DFT results

We ran r2SCAN on YHfPt2 (#11) and found that its interband part of Im ε(ω) at a photon energy of 0.5 eV is 57, its interband part of Im ε(ω) at a photon energy of 0.75 eV is 44, its interband part of Im ε(ω) at a photon energy of 1 eV is 34, its interband part of Im ε(ω) at a photon energy of 1.25 eV is 27, its interband part of Im ε(ω) at a photon energy of 1.5 eV is 23 and its interband part of Im ε(ω) at a photon energy of 2 eV is 21.
When Ba3Pt2Sn4 (#12) is calculated with r2SCAN, the (ρλ)_max (worst transport axis) is 64.8 ×10⁻¹⁶ Ω m².
We ran r2SCAN on La2Pt4Sn3Bi (P-4m2) and found that its color coordinate L* is 76, its CIELAB a* is -1, its CIE 1976 b* coordinate is 11 and its CIELAB chroma is 11.
When K2Fe(SO4)2·2H2O (#2) is calculated with r2SCAN+U, the m*_DOS (electrons) is 27 m0, the conduction band effective density of states N_c at 300 K is 3.5e+21 per cm³, the energy separation to the next conduction band of the same spin is 0.02 eV, the hole density-of-states effective mass is 27 m0, the valence band effective density of states N_v at 300 K is 3.5e+21 per cm³ and the VB1–VB2 splitting in the spin channel of the VBM is 1.23 eV.